Computed values

Mn2CoNi in P4/mmm, (110) surface, 4.0 Å film
functional: DFT-PBEsol
remark: doubtful
near-Fermi-level density of states (DOS, window half-width ≈ 0.2 eV): 1.382 states/eV per atom
spin polarization ratio near the Fermi energy: 14.84 %

Mg₂Zr₃O₈ in P6₃mc, No. 186, Ta replacing Zr, 1 of 6 replaced
functional: DFT-PBE
length of lattice vector a: 6.339 Å
c-axis lattice parameter: 9.510 Å
average distance from the dopant site to its 6 nearest neighbors: 2.064 Å
change in average atomic volume: -0.726 %

CoNi₂Si₆ in Immm, No. 71, (0 0 1) surface plane, 5.7 Å thin film
functional: DFT-PBEsol
surface energy per unit area: 1.73 J m-2

Zr2CN in R-3m, (10-10) surface, 4.7 Å film
functional: DFT-PBEsol
work function: 4.13 eV

Cu, (1 1 1) surface plane, 10.5 Å thin film
functional: DFT-PBE
surface energy per unit area: 1.33 J m-2
experiment: Cu (Fm-3m): mean surface energy 1.65 J/m² (solid-vapor)

AgCl, (001) surface slab, t ≈ 11 Å, outermost Ag atoms replaced with K
functional: PBE0@PBE
E_vac − E_CBM: 0.78 eV

CoPd in R3̄m, No. 166, neutral Pd-on-Co antisite defect, calculated in a cell of 32 atoms
functional: DFT-PBE
mean outward NN displacement Δr around the defect: 0.053 Å
greatest distance moved by any host atom: 0.057 Å

2H-CuAlO₂, (112̄0) surface plane, 5.7 Å thin film
functional: DFT-PBEsol
IP: 4.83 eV

WMoGe2Si2 in Amm2, neutral W-on-Mo antisite, 36-atom cell
functional: DFT-r2SCAN
near-Fermi-level density of states (DOS, window half-width ≈ 0.4 eV): 0.147 states/eV per atom

Au2P3 in C2/m, As substituting for P (3-fold site), 1 in 18
functional: DFT-PBEsol
substitutional energy: 0.16 eV

YbZrSi₂ in Amm2, No. 38, (0 1 0) surface plane, 8.2 Å thin film
functional: DFT-PBE
surface energy per unit area: 1.55 J m-2

WMo2 in I4/mmm, (110) surface, 4.4 Å film
functional: DFT-PBEsol
surface energy per unit area: 3.15 J m-2

TiGe2O6 in C2, (001) surface, 5.8 Å film
functional: DFT-HSE06
computed VBM–CBM gap: 4.20 eV

GeS, nanosheet
functional: HSE03
computed largest Eg near the Fermi energy: 2.242 eV
computed HOMO-LUMO energy gap ΔEHL: 2.242 eV

NaLaS₂ in I4₁/amd, No. 141, (1 1 0) surface plane, 8.1 Å thin film
functional: HSE06@PBE
computed minimum direct energy gap: 3.620 eV

Cd₂SSe in P4/nmm, No. 129, As replacing S, 1 of 8 replaced
functional: DFT-r2SCAN
remark: doubtful: it includes the strain energy of another functional's geometry
substitutional energy: 2.21 eV